Compound & Symmetry & Theory & Remark & Result \\
\hline
RaCeCl4 & C2/c, #15 & HSE06 & - & computed bandgap energy 1.0 eV \\
Ca2Pd2Ge3 & Cmcm, #63 & r²SCAN & - & interband part of Im ε(ω) at a photon energy of 3 eV 13; interband part of Im ε(ω) at a photon energy of 5 eV 6.9 \\
Ca5Si2Te2 & Cmce, #64 & r2SCAN + SOC & - & SOC-induced valence-band spin splitting 0.00 meV; spin-splitting coefficient α_VB 0.00 eV Å; spin-orbit-induced spin splitting in the conduction band 0.00 meV; spin-splitting parameter α of the conduction band 0.00 eV Å \\
Y2Ir3AuSi4 & P-4m2, #115 & r²SCAN & metallic, and in good metals electrons carry most of the heat & ratio of bulk modulus to shear modulus 5.41; longitudinal wave velocity 4.57 km/s; transverse wave speed c_T 1.76 km/s; average sound speed v_avg 1.99 km/s; θ_Debye 231 K; minimum lattice thermal conductivity κ_min 0.68 W/mK \\